DFT (PBEsol) run on ordered PbSe0.5Te0.5 (space group R-3m, #166) finished: volume = 30.8 Å³ per atom
DFT (PBE) run on TiNbGe4 (space group F222, #22), at p = 10 GPa finished: volume = 15.4 Å³ per atom
DFT (PBEsol) run on ordered Hf0.75Zr0.25O2 (space group P1, #1), ε_biax = +1.5% in the (001) plane finished: volume = 11.2 Å³ per atom
MACE-MPA-0 (machine-learned potential) run on Ti3IrSi4 (space group Pm, #6), ε_biax = +0.5% in the (001) plane finished: volume = 14.3 Å³ per atom
DFT (PBE) run on ordered Mg0.5Cd0.5SnS2 (space group Cmmm, #65) finished: volume = 22.3 Å³ per atom
SevenNet-0 (machine-learned potential) run on Cs2LiBiBr6 (space group P4/mmm, #123) finished: volume = 38.4 Å³ per atom
DFT (PBEsol) run on ordered ZnS0.5Te0.5 (space group P-4m2, #115) finished: volume = 23.3 Å³ per atom
rigid-ion Morse (force field) run on Mg3Zn4O7 (space group R3m, #160), R3m-ordered, unlike-pair fraction 29% finished: volume = 11.8 Å³ per atom